{"compound": "Fe2NiAl", "space_group": "P4/mmm", "method": "r²SCAN", "worst-axis ρ0λ [×10⁻¹⁶ Ω m²]": 12.4, "degree of transport spin polarisation [%]": 6}
{"compound": "CaCeH5", "space_group": "I41md, #109", "method": "r²SCAN", "worst-axis ρ0λ [×10⁻¹⁶ Ω m²]": 297, "degree of transport spin polarisation [%]": -57}
{"compound": "AgCoPd2", "space_group": "P4/mmm, #123", "method": "r²SCAN", "worst-axis ρ0λ [×10⁻¹⁶ Ω m²]": 22.0}
{"compound": "Co12P7Tm2", "space_group": "P-6, #174", "method": "r²SCAN", "worst-axis ρ0λ [×10⁻¹⁶ Ω m²]": 71.3, "degree of transport spin polarisation [%]": 39}
{"compound": "YScPdZn", "space_group": "P4mm", "method": "r²SCAN", "worst-axis ρ0λ [×10⁻¹⁶ Ω m²]": 16.5}
{"compound": "AlGa3Y3", "space_group": "C2/m, #12", "method": "r²SCAN", "worst-axis ρ0λ [×10⁻¹⁶ Ω m²]": 44.5, "degree of transport spin polarisation [%]": 33}
{"compound": "HfZr3", "space_group": "Pmm2, #25", "method": "r²SCAN", "worst-axis ρ0λ [×10⁻¹⁶ Ω m²]": 16.9}
{"compound": "Cr2NPt", "space_group": "Pmmn, #59", "method": "r²SCAN", "worst-axis ρ0λ [×10⁻¹⁶ Ω m²]": 543}
{"compound": "MgNb5Rh6", "space_group": "P2/m, #10", "method": "r²SCAN", "worst-axis ρ0λ [×10⁻¹⁶ Ω m²]": 26.1}
{"compound": "In2Pd4Sr", "space_group": "I4/mcm, #140", "method": "r²SCAN", "worst-axis ρ0λ [×10⁻¹⁶ Ω m²]": 19.1}
{"compound": "V3Zn4", "space_group": "P21/m, #11", "method": "r²SCAN", "worst-axis ρ0λ [×10⁻¹⁶ Ω m²]": 35.9, "degree of transport spin polarisation [%]": 8}
{"compound": "GeMoNi", "space_group": "Pnma, #62", "method": "r²SCAN", "worst-axis ρ0λ [×10⁻¹⁶ Ω m²]": 49.9}
{"compound": "Al8La3Ti", "space_group": "R3m, #160", "method": "r²SCAN", "worst-axis ρ0λ [×10⁻¹⁶ Ω m²]": 32.9, "degree of transport spin polarisation [%]": -49}
{"compound": "CoPt5", "space_group": "P4/mmm, #123", "method": "r²SCAN", "worst-axis ρ0λ [×10⁻¹⁶ Ω m²]": 10.2, "degree of transport spin polarisation [%]": 14}
{"compound": "Mo4TaTi2W2", "space_group": "C2/m, #12", "method": "r²SCAN", "worst-axis ρ0λ [×10⁻¹⁶ Ω m²]": 12.4}
{"compound": "YNiZn4", "space_group": "P-6m2", "method": "r²SCAN", "worst-axis ρ0λ [×10⁻¹⁶ Ω m²]": 13.7}